Simulation summary

1. LaCo2B2 (I4/mmm), neutral O interstitial, 25-atom cell, from the pure elements: r²SCAN formation energy -4.1 eV
2. AuCu (Pmma), neutral Au vacancy (VAu), 32-atom cell: PBEsol average DOS within approximately ±0.4 eV of the Fermi level 0.293 states/eV per atom
3. PtAg3 (R-3m): PBEsol elastic stiffness constant C13 101.4 GPa, elastic stiffness constant C33 237.4 GPa, elastic stiffness constant C44 32.50 GPa, VRH Poisson's ratio 0.356, v_L (polycrystal) 4.074 km/s, speed of sound (shear waves, polycrystal) 1.928 km/s
4. Nb2Cu4AlGa (P4/mmm): PET-OMAD-S (machine-learned potential) mixing energy relative to NbCu2Al and NbCu2Ga in the P4/mmm structure -1.244 meV atom⁻¹
5. Ti5Zn2Al(100) surface (I4/mmm), 4.0 Å film: HSE06 calculated E_gap 0.0 eV
6. Ba2CaAl2P4 (P-1), Sc atom occupying a Ca lattice site (ScCa), 1 in 4: N12 ΔE_sub -0.3 eV
7. Pt2Au3Ag2 (C2/m): HSE06 calculated E_gap 0.0 eV
8. Ag2CrO2(10-10) surface (P-3m1), 10.1 Å film: PBEsol electron work function 4.5 eV
9. RuPtRh4Co2Al8 (P2/m): r²SCAN average DOS within approximately ±0.4 eV of the Fermi level 0.356 states/eV per atom
10. HgAt2 (P42/nmc), Li substituting for Hg, 1 in 8: HSE06+D3(BJ) (remark: doubtful: it includes the strain energy of another functional's geometry) ΔE_sub -0.6 eV
11. CaH2PbO2Br2 (Cm), N substituting for O (3-fold site), 1 in 8: r²SCAN net spin magnetic moment per cell 1 μB
12. alpha-dilithium oxide, Mn atom occupying a Li lattice site (MnLi), 1 in 32: PBEsol ΔE_sub 4.7 eV
13. TiS5 (Cmcm): r2SCAN+D3(BJ) V/N 20 Å^3/atom
14. InGa2PSb2(010) surface (Cm), 6.4 Å film: LDA calculated E_gap 0.2 eV
15. Cu2TiTe3, isolated sheet: r2SCAN+SOC average DOS within approximately ±0.4 eV of the Fermi level 0.256 states/eV per atom
16. MgLa2O4 (Cmce), Cu atom occupying a Mg lattice site (CuMg), 1 in 4: vdW-DF-cx (remark: doubtful) calculated widest DOS gap near the Fermi level E_F 0.944 eV
17. Ti2S3 (dititanium trisulfide) (R-3), Co atom occupying a Ti lattice site (CoTi) (site 2 of 3), 1 in 12: HSE06 average DOS within approximately ±0.4 eV of the Fermi level 0.031 states/eV per atom, spin polarisation of the electronic states near the Fermi level 15.82 %, largest local magnetic moment (spin contribution) 2.006 μB
18. angelellite (Fe4As2O11) (P-1), neutral Fe vacancy (site 2 of 2), 34-atom cell: r²SCAN (remark: not the ground state) calculated widest DOS gap near the Fermi level E_F 0.490 eV, calculated ε(lowest unoccupied) − ε(highest occupied) 0.490 eV
19. Ta3TiC3Si(010) surface (Cm), 4.6 Å film: HSE06 average DOS within approximately ±0.2 eV of the Fermi level 0.330 states/eV per atom
20. ZrTaO4(001) surface (P21/c), 10.5 Å film: r2SCAN-L (remark: doubtful: it includes the strain energy of another functional's geometry) E_surf 1.2 J/m²
21. RhCo4(110) surface (I4/mmm), 5.4 Å film: r²SCAN E_surf 2.4 J/m²
22. HoPO4 (holmium(III) phosphate) (I41/amd), (110) face, 9.8 Å film: HSE06 magnetization M 0.7 μ_B/atom
23. Si8GeCSn6 (Cm): PET-MAD-S 1.6 (machine-learned potential) E_form 0.3 eV per atom
24. ordered RuCl2.5I0.5 (Amm2), neutral Xe in an interstitial position (Xe_i), 32-atom cell, from the pure elements: r²SCAN (remark: doubtful: it includes the strain energy of another functional's geometry) formation energy 3.0 eV
25. Ru3Al2B2 (Cmmm), (100) surface, 7.6 Å film: PBEsol+DMFT largest persistent d-electron local moment in the paramagnet 0.305 μB, highest instantaneous on-site magnetic moment of the d electrons 1.501 μB, effective mass enhancement 1.236
26. Y4IrIn (F-43m), Rh atom occupying an Ir lattice site (RhIr), 1 in 4: PBEsol ΔE_sub 0.1 eV
27. In4GaBAs6 (P1), Ge atom occupying a B lattice site (GeB), 1 in 4: SOGGA calculated ε(lowest unoccupied) − ε(highest occupied) 0.000 eV
28. Zn2AlNO2 (Cmc21): PBEsol+D3(BJ) conduction-band effective mass 0.24 m0
29. Po6Bi2As4Se3 (C2/m): rev-vdW-DF2 E_form -0.1 eV per atom
30. HfAuAg (I4mm), neutral C in an interstitial position (C_i), 27-atom cell: r²SCAN maximum change in position of a host atom 0.463 Å
31. WRu2Pt (P4/mmm), neutral Ru-on-Pt antisite, 32-atom cell: WC average DOS within approximately ±0.4 eV of the Fermi level 0.639 states/eV per atom
32. Mg5MnPt6 (Immm), neutral Pt vacancy (VPt) (next to 6 Mg, 2 Mn and 4 Pt), 24-atom cell: r2SCAN+rVV10 average DOS within approximately ±0.4 eV of the Fermi level 0.263 states/eV per atom, spin polarisation of the electronic states near the Fermi level -6.27 %, net spin magnetic moment per cell 9.103 μB, largest local magnetic moment (spin contribution) 4.236 μB